Calculated properties

triclinic Rb$_{2}$GaNpCl$_{6}$ (No. 2)
functional: r2SCAN+rVV10 shifted to the HSE06 gap
principal refractive index at 589 nm (axis inclined 27° to c): 1.73
principal refractive index at 589 nm (axis inclined 64° to c): 1.75
refractive index for 589 nm light polarised at an angle of 20° to the a-axis: 1.77

triclinic C$_{15}$H$_{13}$Cl$_{3}$N$_{3}$NdO (No. 2)
functional: r2SCAN+rVV10 shifted to the HSE06 gap
refractive index n at 13° from [010] (λ = 589 nm): 1.65
principal refractive index at 589 nm (axis inclined 34° to c): 2.03
refractive index for 589 nm light polarised at an angle of 22° to the a-axis: 2.14

tetragonal FrNaBr$_{2}$ (No. 129)
functional: r2SCAN+rVV10 shifted to the HSE06 gap
ordinary refractive index at 589 nm: 1.69
n$_{c}$(589 nm): 1.70

tetragonal Ce$_{2}$CdN$_{2}$Se$_{2}$ (No. 137)
functional: r2SCAN shifted to the HSE06 gap
ordinary refractive index at 589 nm: 3.86
n$_{c}$(589 nm): 3.60

orthorhombic Rb$_{6}$O$_{2}$BrCl (No. 65)
functional: r2SCAN+rVV10 shifted to the HSE06 gap
refractive index for 589 nm light polarised parallel to the a-axis: 1.72
index of refraction for b-polarized light (589 nm): 1.74
n$_{c}$(589 nm): 1.72

tetragonal LiBaNpF$_{8}$ (No. 82)
functional: r2SCAN shifted to the HSE06 gap
ordinary refractive index at 589 nm: 1.56
n$_{c}$(589 nm): 1.61

triclinic C$_{14}$H$_{22}$N$_{2}$NiO$_{4}$S$_{4}$ (No. 2)
functional: r2SCAN+rVV10 shifted to the HSE06 gap
principal refractive index at 589 nm (axis inclined 22° to c): 1.64
refractive index for 589 nm light polarised at an angle of 44° to the a-axis: 1.82
refractive index n at 28° from [010] (λ = 589 nm): 2.32

tetragonal Ca$_{4}$PbPo$_{5}$ (No. 139)
functional: r2SCAN+rVV10 shifted to the HSE06 gap
ordinary refractive index at 589 nm: 2.83
n$_{c}$(589 nm): 3.34

Li3TaO4 (P2/c)
functional: r2SCAN shifted to the HSE06 gap
principal refractive index at 589 nm (axis inclined 42° to c): 1.93
refractive index for 589 nm light polarised at an angle of 29° to the a-axis: 1.94
index of refraction for b-polarized light (589 nm): 1.95

tetragonal BaAg$_{2}$F$_{8}$ (No. 97)
functional: r2SCAN shifted to the HSE06 gap
ordinary refractive index at 589 nm: 1.62
n$_{c}$(589 nm): 1.78

orthorhombic LaCuSnSeS$_{2}$ (No. 63)
functional: r2SCAN shifted to the HSE06 gap
refractive index for 589 nm light polarised parallel to the a-axis: 3.70
index of refraction for b-polarized light (589 nm): 3.54
n$_{c}$(589 nm): 3.13

tetragonal Sr$_{3}$Sn$_{2}$ (No. 96)
functional: r2SCAN shifted to the HSE06 gap
ordinary refractive index at 589 nm: 3.38
n$_{c}$(589 nm): 2.88

monoclinic Na$_{2}$Pb$_{3}$ThSe$_{6}$ (No. 12)
functional: r2SCAN+rVV10 shifted to the HSE06 gap
index of refraction for b-polarized light (589 nm): 3.18
refractive index for 589 nm light polarised parallel to the a-axis: 3.18
refractive index n for 589 nm light polarised normal to (001): 3.36

C14H22CoN4O10 (P-1)
functional: r2SCAN+rVV10 shifted to the HSE06 gap
refractive index for 589 nm light polarised at an angle of 24° to the a-axis: 1.49
principal refractive index at 589 nm (axis inclined 13° to c): 1.71
refractive index n at 13° from [010] (λ = 589 nm): 1.72

KLiIBr (P3m1)
functional: r2SCAN shifted to the HSE06 gap+SOC
ordinary refractive index at 589 nm: 1.73
n$_{c}$(589 nm): 1.71

BaBeF4 (Pnma)
functional: r2SCAN shifted to the HSE06 gap
refractive index for 589 nm light polarised parallel to the a-axis: 1.48
index of refraction for b-polarized light (589 nm): 1.47
n$_{c}$(589 nm): 1.48
experiment: BaBeF4 (phase not stated): refractive index 1.447 (at 589 nm, least principal value), refractive index 1.456 (at 589 nm, middle principal value)

monoclinic TaOBr$_{2}$Cl (No. 12)
functional: r2SCAN+rVV10 shifted to the HSE06 gap
index of refraction for b-polarized light (589 nm): 2.20
refractive index for 589 nm light polarised at an angle of 42° to the a-axis: 2.22
principal refractive index at 589 nm (axis inclined 15° to c): 2.38

monoclinic C$_{9}$H$_{6}$FNO$_{2}$ (No. 14)
functional: r2SCAN+rVV10 shifted to the HSE06 gap
refractive index for 589 nm light polarised at an angle of 21° to the a-axis: 1.70
index of refraction for b-polarized light (589 nm): 1.86
principal refractive index at 589 nm (axis inclined 30° to c): 2.10

defect-spinel Al$_{2}$S$_{3}$
functional: r2SCAN shifted to the HSE06 gap
ordinary refractive index at 589 nm: 2.44
n$_{c}$(589 nm): 2.46

rhombohedral Ca$_{3}$Sc$_{2}$(SeO$_{3}$)$_{6}$ (No. 167)
functional: r2SCAN shifted to the HSE06 gap
ordinary refractive index at 589 nm: 1.90
n$_{c}$(589 nm): 1.78

orthorhombic AgP$_{2}$O$_{6}$ (No. 63)
functional: r2SCAN shifted to the HSE06 gap
refractive index for 589 nm light polarised parallel to the a-axis: 3.26
index of refraction for b-polarized light (589 nm): 3.06
n$_{c}$(589 nm): 1.62

tetragonal Ra$_{2}$CuPoO$_{6}$ (No. 139)
functional: r2SCAN shifted to the HSE06 gap
ordinary refractive index at 589 nm: 2.70
n$_{c}$(589 nm): 2.23

tetragonal Y$_{2}$Ti$_{2}$O$_{5}$S$_{2}$ (No. 139)
functional: r2SCAN shifted to the HSE06 gap
ordinary refractive index at 589 nm: 2.48
n$_{c}$(589 nm): 2.54

PbSnPoSe (R3m)
functional: r2SCAN+rVV10 shifted to the HSE06 gap
ordinary refractive index at 589 nm: 5.65
n$_{c}$(589 nm): 6.13

BaPdUO6 (P-31c)
functional: r2SCAN shifted to the HSE06 gap
ordinary refractive index at 589 nm: 2.35
n$_{c}$(589 nm): 2.11

AlSbI6 (C2/m)
functional: r2SCAN+rVV10 shifted to the HSE06 gap
index of refraction for b-polarized light (589 nm): 2.37
principal refractive index at 589 nm (axis inclined 29° to c): 2.44
refractive index for 589 nm light polarised at an angle of 55° to the a-axis: 2.54

Ti2ON2 (P1)
functional: r2SCAN shifted to the HSE06 gap
principal refractive index at 589 nm (axis inclined 25° to c): 3.29
refractive index for 589 nm light polarised at an angle of 44° to the a-axis: 3.31
refractive index n at 33° from [010] (λ = 589 nm): 3.35

tetragonal Rb2PtCl2F4 (I4/mmm)
functional: r2SCAN shifted to the HSE06 gap
ordinary refractive index at 589 nm: 1.66
n$_{c}$(589 nm): 1.91

triclinic C$_{15}$H$_{13}$FN$_{2}$S (No. 2)
functional: r2SCAN+rVV10 shifted to the HSE06 gap
principal refractive index at 589 nm (axis inclined 46° to c): 1.60
refractive index n at 27° from [010] (λ = 589 nm): 1.97
refractive index for 589 nm light polarised at an angle of 35° to the a-axis: 2.19

C8H8Cu2Mo4N4O13 (P-1)
functional: r2SCAN+rVV10 shifted to the HSE06 gap
refractive index for 589 nm light polarised at an angle of 28° to the a-axis: 2.15
principal refractive index at 589 nm (axis inclined 59° to c): 2.32
principal refractive index at 589 nm (axis inclined 38° to c): 2.63

NaTlZnF6 (P-31c)
functional: r2SCAN shifted to the HSE06 gap
ordinary refractive index at 589 nm: 1.54
n$_{c}$(589 nm): 1.49

monoclinic C$_{7}$H$_{6}$Cu$_{2}$I$_{2}$N$_{2}$ (No. 14)
functional: r2SCAN+rVV10 shifted to the HSE06 gap
index of refraction for b-polarized light (589 nm): 1.98
n$_{c}$(589 nm): 2.03
refractive index at 589 nm normal to the bc plane: 2.18